Simulation summary

RPBE//r2SCAN+rVV10 gives the etch step (*O)SiF3 + NH3(g) → *OH + SiF3(NH2)(g) (NH3 breaking the last Si-O back bond; once the site has reacted with 1 HF) on α-quartz SiO2(0001) with 9.7 geminal silanols per nm² (1.44 nm² cell) (remark: r2SCAN+rVV10 missed its lab check on barriers; a higher saddle may lie on the way) an E(TS) − E(adsorbed reactants) of 1.41 eV, an E_TS (relative to separated reactants) of 0.90 eV and a ΔE‡_rev (adsorbed products → TS) of 1.11 eV.